Simulation summary

Task: estimate the r2SCAN+rVV10 result for Hf$_{4}$GeC$_{2}$S [P$\bar{6}$m2].
Answer: density of states within about 0.2 eV of the Fermi level 0.332 states/eV per atom

Task: estimate the r²SCAN result for W2ZnO4 [Fd-3m].
Answer: lowest optical phonon at the zone centre (negative if imaginary) -399.1 cm⁻¹

Q: What does GGA-PBEsol give for Cu$_{2}$CdSnSe$_{2}$S$_{2}$ [Fmm2]?
A: The shear modulus (Hill average) is 23.17 GPa, the Young's modulus (Hill average) is 62.45 GPa, the highest zone-centre vibration of the computed cell is 307.4 cm⁻¹, the energy of mixing from Cu2CdSnSe4 and Cu2CdSnS4 in the I-42m structure is 5.257 meV/atom, the Poisson's ratio (Hill average) is 0.348 and the longitudinal speed of sound in a polycrystal is 4.285 km/s.

Q: What does optPBE-vdW give for Cu$_{2}$CdSnSSe$_{3}$ [Cm] (uniaxially strained by +3% along [010]) (remark: without LO-TO splitting)?
A: The top optical phonon is 282 cm⁻¹.

Q: What does HSE give for CaFe$_{2}$Si$_{2}$N [I4/mmm]?
A: The lowest optical phonon at the zone centre (negative if imaginary) is 134.4 cm⁻¹.

Task: estimate the MACE-MPA-0+D3(BJ) (machine-learned potential) result for Mg$_{2}$SiGeO$_{6}$ [C2/m].
Answer: transverse speed of sound in a polycrystal 4.494 km/s and elastic Debye temperature 725.7 K

Q: What does GGA-PBEsol give for RhCuTe$_{4}$ [P2/m] (ε = +1.6% along [100], all other strain components zero)?
A: The density of states within about 0.2 eV of the Fermi level is 0.443 states/eV per atom, the energy relative to the unstrained cell is 1.323 meV/atom and the uniaxial stress, positive in tension is 1.031 GPa.

Q: What does r²SCAN give for CaAuCuSi$_{2}$ [I$\bar{4}$m2]?
A: The density of states within about 0.2 eV of the Fermi level is 0.269 states/eV per atom, the Drude plasma energy (mean over directions) is 5.593 eV, the Drude plasma energy (in the basal plane) is 5.367 eV, the Drude plasma energy (along c) is 6.021 eV, the resistivity times mean free path, ρλ (mean over directions) is 14.40 10⁻¹⁶ Ω m² and the resistivity times mean free path, ρλ (in the basal plane) is 15.66 10⁻¹⁶ Ω m².

Task: estimate the PET-OMat-S (machine-learned potential) result for Tl$_{2}$PbCl$_{6}$ [P$\bar{3}$m1].
Answer: lowest optical phonon at the zone centre (negative if imaginary) -34.43 cm⁻¹

Task: estimate the r2SCAN+D3(BJ)-ATM result for RbMgP$_{3}$O$_{6}$ [R3].
Answer: volume 16 Å³ per atom

Task: estimate the rVV10 result for ZrSnSe$_{2}$Te$_{2}$ [Pm].
Answer: density of states within about 0.4 eV of the Fermi level 0.453 states/eV per atom and highest zone-centre vibration of the computed cell 219.2 cm⁻¹

Task: estimate the GGA-PBEsol result for Ca4Pd [Pm-3m] (remark: without LO-TO splitting).
Answer: top optical phonon 210 cm⁻¹

Task: estimate the SG4 result for In2GeTe [I-42d] (+0.8% biaxial strain in the (001) plane).
Answer: volume 32 Å³ per atom

Task: estimate the PET-MAD-S 1.6 (machine-learned potential) result for Cs2ThBr5I [No. 107] (+1.6% strain applied along the [100] axis) (remark: without LO-TO splitting).
Answer: top optical phonon 179 cm⁻¹

Q: What does LDA give for LaPdIn$_{2}$Si [Imm2] (remark: doubtful: it includes the strain energy of another functional's geometry)?
A: The energy of formation is -0.6 eV per atom.

Task: estimate the PET-OMAD-S (machine-learned potential) result for LaTaNbCu$_{2}$ [I$\bar{4}$m2] (remark: without LO-TO splitting).
Answer: top optical phonon 209 cm⁻¹